First-principles data

According to RPBE, W diffusion along the (10-11)[1-210] symmetric tilt grain boundary in hcp Ru (remark: the same calculation in r2SCAN missed its lab check) has a segregation energy from its most stable site in bulk Ru (negative if bound) of -0.19 eV.